First-principles data

MgZn7S5Se3 (Cm) was studied in ωB97X, where its theoretical widest gap near the Fermi level equals 7.465 eV and its theoretical gap between filled and empty levels equals 7.465 eV.

Within sX-LDA, SnPtO4 (C2/m, monoclinic) is found to have a theoretical smallest direct gap of 3.947 eV.

Within vdW-DF3-opt2, HgPF6Br (P1, triclinic) (remark: doubtful) is found to have a hole mass (harmonic mean over directions) of 5.512 m_e.

Within HSE06+D3(BJ), a neutral Se monovacancy (site 8 of 8) in In7GaSe8 (P3m1, trigonal) (cell size N_atoms = 48) is found to have a theoretical widest gap near the Fermi level of 0.984 eV and a theoretical gap between filled and empty levels of 0.984 eV.

Sc replacing Y in yttrium disilicide (YSi2) (P6/mmm, hexagonal) (substituted fraction x = 1/8) was studied in DFT-PBEsol, where its substitution energy equals 0.60 eV.

MnCu2Ni (P4/mmm, tetragonal) was studied in DFT (r2SCAN), where its volume equals 11.9 Å³/atom.

MnFe3Ni4 (P2/m, monoclinic) was studied in DFT-PBEsol, where its density of states within about 0.4 eV of the Fermi level equals 1.059 states/eV per atom, its spin polarisation near the Fermi level equals 7.46 % and its largest spin moment on one atom equals 2.541 μB.

Within rMS-RPBEl, a (110) film of CaP3 (about 11 Å thick) is found to have a theoretical band gap of 0.00 eV.